First-principles data

Formula, Symmetry, Case, Theory, Remark, max. long-lived d moment (PM state) [Bohr magnetons], Largest instantaneous d-shell magnetic moment [Bohr magnetons]
trigonal Cs2NaMnH6, P-3m1, -, PBEsol+DMFT, -, 2.257, 2.535
trigonal ordered MoVS0.5Te3.5, P3m1, "iron-on-vanadium substitution (Fe_V) (6-fold site), site fraction 1/6", PBEsol+DMFT, -, 0.826, 2.011
cubic NiTl2OsO6, Fm-3m, "indium-on-nickel substitution (InNi), site fraction 1/4", PBEsol+DMFT, not the ground state, 1.880, 1.922
rhombohedral Y2MnSnO6, R3, "bismuth-on-yttrium substitution (BiY) (site 2 of 2), site fraction 1/8", PBEsol+DMFT, -, 4.828, 4.845
Ir2CoNi, I4/mmm, -, PBEsol+DMFT, -, 0.399, 1.528
MgPdF4, -, "(010) film, about 13 Å thick ({110} on the underlying tetragonal axes)", PBEsol+DMFT, -, 1.895, 1.924
CaFe3O4, Pm-3m, -, PBEsol+DMFT, -, 3.864, 3.881
RhCoNiAl3, P3m1, "In substituting for Al (next to 6 Al, 3 Co, 2 Ni and 3 Rh), 11.1% In", PBEsol+DMFT, -, 0.401, 1.371
orthorhombic FeNiSnO4, Imma, "bismuth-on-iron substitution (BiFe), site fraction 1/4", PBEsol+DMFT, -, 3.860, 3.879
cubic HfCrRuAl, F-43m, -, PBEsol+DMFT, -, 3.011, 3.319
tetragonal Co8Si, I4/mmm, "zinc-on-cobalt substitution (ZnCo) (next to 11 Co and 1 Si), site fraction 1/24", PBEsol+DMFT, -, 0.695, 1.585
cubic titanium trialuminide, -, -, PBEsol+DMFT, -, 0.172, 1.655